Calculated properties

formula & symmetry & case & theory & remark & result \\
\hline
monoclinic HfO2 & P21/c & In on Hf's site next to Ta on Hf's site, in its lowest form at each charge & DD-r2SCAN & not checked against measurements & (-1/0) defect level above the top of the valence band 5.22 eV; pressure coefficient of ε(0/-1) − E$_{V}$ 26 meV/GPa; pressure coefficient of E$_{C}$ − ε(0/-1) -18 meV/GPa \\
α-Al2O3 & R-3c & C on Al's site next to a vacancy of O, net spin 0 μB at charge +1 and 1 μB at charge 0, in a metastable form at charge 0 & HISS & one charge is never the lowest (negative U); this method missed its lab check & (0/+1) defect level above the top of the valence band 5.42 eV; (0/+1) defect level below the bottom of the conduction band 4.02 eV \\
wurtzite AlN & P63mc & C on N's site next to a vacancy of Al, net spin 1 μB at charge -1 and 0 μB at charge -2 & HISS & one charge is never the lowest (negative U); this method missed its lab check & (-2/-1) defect level above the top of the valence band 2.90 eV; (-2/-1) defect level below the bottom of the conduction band 3.72 eV \\
ordered Mg$_{0.5}$Zn$_{0.5}$O & Pmc2$_{1}$, no. 26 & Sc-for-Zn substitution, chemically ordered alloy & r2SCAN with HSE06 band edges + a hydrogenic model with r2SCAN's band mass & less sure for a partly filled d or f shell; the host's gap may be too narrow; this method missed its lab check & (0/+1) defect level above the top of the valence band 3.78 eV; (0/+1) defect level below the bottom of the conduction band 0.08 eV \\